{"compound": "SnSSe", "system": "2D form, uniaxial ΔL/L0 = +1.5% along the in-plane direction orthogonal to a shortest lattice vector", "method": "PW91", "computed band gap [eV]": 0.89}
{"compound": "BiCl3", "system": "sheet", "method": "SCAN", "computed band gap [eV]": 3.61}
{"compound": "GaBSb2", "space_group": "P3m1", "method": "LDA+SOC", "computed band gap [eV]": 0.00}
{"compound": "Sb4Se3Te3", "system": "sheet, +2.25% uniaxial strain along a shortest lattice vector", "method": "HSE06@PBE", "computed band gap [eV]": 0.86}
{"compound": "Sn2LiAg3H4", "space_group": "C2", "method": "PBEsol", "computed band gap [eV]": 0.00}
{"compound": "K4SnS4", "space_group": "P-43m", "method": "PBEsol0", "computed band gap [eV]": 3.51}
{"compound": "ZrO2", "space_group": "P42/nmc", "method": "GW (G0W0 from PBE)", "computed band gap [eV]": 5.51, "measured": "band gap = 5.8 eV (tetragonal)"}
{"compound": "Ga3AlP4", "space_group": "Cm", "method": "PBE", "computed band gap [eV]": 1.48}